tetragonal BaFe$_{2}$SnO$_{6}$ (space group P4/mmm)
functional: r²SCAN
spin polarisation near the Fermi level: 41.27 %
largest atomic spin magnetic moment: 3.444 μ_B